{"compound": "chlorine incorporated in place of oxygen in an amorphous In-Zn-O network (In-to-Zn ratio of 1 to 3)", "system": "charge +1, as a chloride ion, with Cl bonded to In at 2.42 Å, Zn at 2.62 Å", "method": "r²SCAN", "remark": "a learned potential made the glass", "highest defect-mode frequency in the harmonic, fixed-host approximation [1/cm]": 284, "Bader charge on that Cl atom [e]": -0.63}
{"compound": "Cl_i in a-In-Ga-O (In:Ga = 1:5)", "system": "charge -1, as a chloride ion, with Cl bonded to In at 2.57 Å, In at 2.94 Å", "method": "r²SCAN", "remark": "a learned potential made the glass", "highest defect-mode frequency in the harmonic, fixed-host approximation [1/cm]": 242, "Bader charge on that Cl atom [e]": -0.68}
{"compound": "fluorine incorporated in place of oxygen in an amorphous Ga-Zn-O network (Ga-to-Zn ratio of 5 to 1)", "system": "charge -1, as a fluoride ion, with two electrons trapped near it, with F bonded to Ga at 1.81 Å", "method": "r²SCAN", "remark": "a learned potential made the glass", "highest defect-mode frequency in the harmonic, fixed-host approximation [1/cm]": 519, "Bader charge on that F atom [e]": -0.79}
{"compound": "interstitial O in a non-crystalline In-Ga-Zn mixed oxide (In:Ga:Zn = 2:1:1 by moles of metal)", "system": "charge -2, as an oxide ion, with O bonded to Zn at 1.93 Å, Ga at 2.03 Å, In at 2.29 Å, In at 2.41 Å", "method": "r²SCAN", "remark": "a learned potential made the glass", "highest defect-mode frequency in the harmonic, fixed-host approximation [1/cm]": 506, "Bader charge on that O atom [e]": -1.29}
{"compound": "fluorine interstitial (F_i) in amorphous In2O3", "system": "total charge -1, fluoride configuration, first shell of F: 3 In at 2.21, 2.22 and 2.44 Å", "method": "r²SCAN", "remark": "a learned potential made the glass", "highest defect-mode frequency in the harmonic, fixed-host approximation [1/cm]": 363, "Bader charge on that F atom [e]": -0.80}